{"formula": "In5Al2N2P5", "sg": "Imm2", "case": "neutral H interstitial, 28-atom cell, from the pure elements", "xc": "r²SCAN", "formation energy [eV]": 1.7}
{"formula": "ScAgH4Cr2O10", "sg": "P-1", "case": "neutral O vacancy (site 3 of 5), 36-atom cell, from the pure elements", "xc": "HSE06", "formation energy [eV]": 1.1}
{"formula": "Sc6Ge2PTe3", "sg": "C2/m", "case": "neutral Te vacancy (site 1 of 2), 36-atom cell, from the pure elements", "xc": "r²SCAN", "formation energy [eV]": 3.8}
{"formula": "Ca2AsH", "sg": "Cmcm", "case": "neutral interstitial H (H(i)), 32-atom supercell, referenced to the pure elements", "xc": "r²SCAN", "formation energy [eV]": 1.3}
{"formula": "Cd2Zn5Te7", "sg": "R3m", "case": "neutral Zn vacancy (site 5 of 5), 42-atom cell, from the pure elements", "xc": "r²SCAN+SOC", "remark": "doubtful: it includes the strain energy of another functional's geometry", "formation energy [eV]": 2.4}
{"formula": "PtTa8", "sg": "I4/mmm", "case": "neutral Pt on the Ta site (Pt(Ta)) (8-fold site), 27-atom cell, Ta-rich growth conditions", "xc": "r²SCAN+SOC", "remark": "doubtful: it includes the strain energy of another functional's geometry", "formation energy [eV]": 1.3}
{"formula": "HfCr2CaO6", "sg": "R3", "case": "neutral Ca monovacancy (V(Ca)), 40-atom supercell, referenced to the pure elements", "xc": "r²SCAN+rVV10", "remark": "doubtful: it includes the strain energy of another functional's geometry", "formation energy [eV]": 8.1}
{"formula": "Ta3Sn", "sg": "P4/mmm", "case": "neutral Sn-on-Ta antisite (site 1 of 2), 32-atom cell, Sn-rich", "xc": "PBEsol", "formation energy [eV]": 0.9}
{"formula": "Zr6ScN8", "sg": "Fm-3m", "case": "neutral N monovacancy (V(N)) (6-fold site), 30-atom supercell, referenced to the pure elements", "xc": "r²SCAN+D3(BJ)-ATM", "formation energy [eV]": 4.5}
{"formula": "Al9NiRu2Ti4", "sg": "P4mm", "case": "neutral Ru monovacancy (V(Ru)) (site 1 of 2), 32-atom supercell, referenced to the pure elements", "xc": "r²SCAN+SOC", "remark": "doubtful: it includes the strain energy of another functional's geometry", "formation energy [eV]": 1.8}
{"formula": "Mo5Nb5Si6", "sg": "P1", "case": "neutral Si monovacancy (V(Si)) (site 4 of 5), 32-atom supercell, referenced to the pure elements", "xc": "HSE06", "remark": "doubtful: it includes the strain energy of another functional's geometry", "formation energy [eV]": 3.9}
{"formula": "Zn4PtMg5", "sg": "P4/mmm", "case": "neutral Pt on the Zn site (Pt(Zn)) (8-fold site), 40-atom supercell, referenced to the pure elements", "xc": "r²SCAN+SOC", "remark": "doubtful: it includes the strain energy of another functional's geometry", "formation energy [eV]": -1.8}
{"formula": "Zr2Pd3Te10", "sg": "P-1", "case": "neutral Te vacancy (site 1 of 5), 30-atom cell, from the pure elements", "xc": "r²SCAN+D3(BJ)", "remark": "doubtful: it includes the strain energy of another functional's geometry", "formation energy [eV]": 1.3}
{"formula": "Ga2SeS", "sg": "R-3m", "case": "neutral S monovacancy (V(S)), 32-atom supercell, referenced to the pure elements", "xc": "rVV10", "formation energy [eV]": 3.1}
{"formula": "PdZrBa2O6", "sg": "Fm-3m", "case": "neutral Zr monovacancy (V(Zr)), 40-atom supercell, referenced to the pure elements", "xc": "LDA", "remark": "doubtful: it includes the strain energy of another functional's geometry", "formation energy [eV]": 14.4}
{"formula": "VTi3C3", "sg": "Cmcm", "case": "neutral interstitial Ti (Ti(i)), 28-atom supercell, referenced to the pure elements", "xc": "HSE06", "remark": "doubtful: it includes the strain energy of another functional's geometry", "formation energy [eV]": 2.6}